First-principles data

Crystal  Symmetry  Case  Method  Remark  Result
Zr3GeO8  I-42m  -  GAM  -  calculated widest gap near the Fermi level 4.105 eV; calculated gap between filled and empty levels 4.105 eV
InAl3N2P2  P3m1  (11-20) face, 3.5 Å film  HSE06  doubtful: it includes the strain energy of another functional's geometry  surface energy 0.16 J/m²
Cu2Ga2Te3S  C2  -  r²SCAN  -  volume 24.9 Å³ per atom
RuRhCo  I4mm  (100) face, 9.2 Å film  HSE06  doubtful  work function 4.47 eV
Pd4AgSn  -  (100)-oriented film, about 8 Å thick (on the ordered crystal's own axes), with Ni for the outermost Pd  r²SCAN  doubtful  work function 4.13 eV
CaN6  Fddd  -  WC  -  volume 13.2 Å³ per atom
LaRhGe2  Cmcm  (001) face, 6.5 Å film  r²SCAN  -  mean distance to the nearest neighbour 2.652 Å; distance between the film's outermost nuclei 4.467 Å; shortest distance between two atoms 2.422 Å
ScRh2Si  I4/mmm  neutral antisite rhodium on the silicon sublattice, 32-atom cell, from the pure elements  PBEsol  -  formation energy 1.26 eV
LaIrCoP2  I-4m2  As substituting for P, 10% As  PBEsol  -  density of states within about 0.4 eV of the Fermi level 0.657 states/eV per atom
Mg4La2PtCu  Amm2  (010) face, 6.5 Å film  mBEEF  -  density of states within about 0.2 eV of the Fermi level 0.653 states/eV per atom
Zr2PdPt3Si4  C222  -  MACE-MPA-0 (machine-learned potential)  -  elastic Debye temperature 303.3 K
Be2Zn3Se5  R3m  (11-20) face, 7.7 Å film  LDA  doubtful: it includes the strain energy of another functional's geometry  surface energy 0.51 J/m²
RbTlIn2Cl4  P2/m  cesium-on-rubidium substitution, 1 in 4  LDA  doubtful: it includes the strain energy of another functional's geometry  substitution energy 0.01 eV
Pt5Se7Te3  Cm  2D slab, 1 layer  r²SCAN  doubtful  electron affinity 4.64 eV
Ta9Ni2S6  P-62m  -  r²SCAN  -  density of states within about 0.4 eV of the Fermi level 0.420 states/eV per atom
TiTa2Si2  P4/mbm  aluminum-on-silicon substitution, 1 in 12  v2-sregTM  -  density of states within about 0.4 eV of the Fermi level 0.313 states/eV per atom